We ran r2SCAN on BiTaO4 (P2/c) and found that its density is 9.426 g/cm³, its mean distance to the nearest neighbour is 2.007 Å, its lattice constant a is 5.275 Å, its lattice constant b is 5.657 Å, its lattice constant c is 5.394 Å and its β of the conventional cell is 96.59 °. When BiTaO4 (phase not stated) is measured, the density is 9.149 g/cm³ (from XRD lattice parameters). When BeLi2SiTe4 (I-4) is calculated with r2SCAN, the density is 4.228 g/cm³, the mean distance to the nearest neighbour is 2.544 Å, the lattice constant a is 6.313 Å, the lattice constant c is 11.07 Å and the mean distance from the Li site to its 4 nearest neighbours is 2.774 Å. We ran r2SCAN on Ga4NAs2P (P3m1) and found that its density is 5.133 g/cm³, its mean distance to the nearest neighbour is 2.239 Å, its lattice constant a is 3.777 Å, its lattice constant c is 12.41 Å and its mean distance from the Ga site to its first shell of neighbours is 2.307 Å. We ran r2SCAN on HfPd2O6 (P-31m) and found that its density is 8.049 g/cm³, its mean distance to the nearest neighbour is 2.000 Å, its lattice constant a is 5.084 Å, its lattice constant c is 4.492 Å and its mean distance from the Hf site to its 6 nearest neighbours is 2.095 Å. When Zn2SSe (I-42d) is calculated with r2SCAN, the density is 4.760 g/cm³, the mean distance to the nearest neighbour is 2.368 Å, the lattice constant a is 5.527 Å, the lattice constant c is 11.04 Å and the mean distance from the Zn site to its 4 nearest neighbours is 2.394 Å. We ran r2SCAN on BaSrCa2N8 (P2) and found that its density is 3.893 g/cm³, its mean distance to the nearest neighbour is 1.628 Å, its lattice constant a is 6.570 Å, its lattice constant b is 4.102 Å, its lattice constant c is 6.795 Å and its β of the conventional cell is 103.7 °. When Ba2CoZnN (P4/mmm) is calculated with PBEsol, the density is 6.045 g/cm³, the mean distance to the nearest neighbour is 2.507 Å, the lattice constant a is 5.688 Å, the lattice constant c is 3.507 Å and the mean distance from the Co site to its 2 nearest neighbours is 1.753 Å. We ran r2SCAN on LaNi3Zn2 (Cmmm) and found that its density is 8.091 g/cm³, its mean distance to the nearest neighbour is 2.565 Å, its lattice constant a is 5.189 Å, its lattice constant b is 8.669 Å, its lattice constant c is 4.068 Å and its mean distance from the Zn site to its 8 nearest neighbours is 2.547 Å. We ran r2SCAN on ScTa2Al4 (I4/mmm) and found that its density is 6.923 g/cm³, its mean distance to the nearest neighbour is 2.707 Å, its lattice constant a is 6.748 Å, its lattice constant c is 5.423 Å and its mean distance from the Sc site to its 4 nearest neighbours is 2.892 Å. When LuGaB2O6 (R-3) is calculated with r2SCAN, the density is 6.068 g/cm³, the mean distance to the nearest neighbour is 1.527 Å, the lattice constant a is 4.739 Å, the lattice constant c is 15.29 Å, the mean distance from Lu to its 6 nearest neighbours is 2.247 Å and the mean distance from Ga to its 6 nearest neighbours is 1.991 Å. When AlSnSe2 (I4/mcm) is calculated with r2SCAN, the density is 4.756 g/cm³, the mean distance to the nearest neighbour is 2.586 Å, the lattice constant a is 8.242 Å, the lattice constant c is 6.242 Å and the mean distance from Se to its 2 nearest neighbours is 2.413 Å. When Pt2NiRu5 (I4/mmm) is calculated with r2SCAN, the density is 14.54 g/cm³, the mean distance to the nearest neighbour is 2.633 Å, the lattice constant a is 3.769 Å, the lattice constant c is 15.34 Å and the mean distance from the Pt site to its 12 nearest neighbours is 2.728 Å. When Sc2S3 (Pnma) is calculated with HSE06, the density is 3.348 g/cm³, the mean distance to the nearest neighbour is 2.579 Å, the lattice constant a is 7.161 Å, the lattice constant b is 3.598 Å and the lattice constant c is 14.33 Å. In experiments on Sc2S3 (Fddd), the density is 2.89 g/cm³ (pycnometer). We ran r2SCAN on Cs3RbI4 (Cmmm) and found that its density is 3.614 g/cm³, its mean distance to the nearest neighbour is 3.811 Å, its lattice constant a is 10.89 Å, its lattice constant b is 15.39 Å, its lattice constant c is 5.438 Å and its mean distance from the I site to its 6 nearest neighbours is 3.848 Å. We ran r2SCAN on Al2SbBi (I-42d) and found that its density is 5.184 g/cm³, its mean distance to the nearest neighbour is 2.700 Å, its lattice constant a is 6.271 Å, its lattice constant c is 12.53 Å and its mean distance from the Al site to its 4 nearest neighbours is 2.715 Å. When rock-salt ZnO (-0.75% uniaxial strain along [001]) is calculated with r2SCAN, the density is 6.913 g/cm³, the mean distance to the nearest neighbour is 2.123 Å, the shortest distance from O to its first shell of neighbours is 2.123 Å, the longest distance from O to its first shell of neighbours is 2.146 Å and the mean transverse strain is 0.293 %. In the lab, unstrained ZnO (rock salt, Fm-3m) shows a density of 6.91 g/cm³.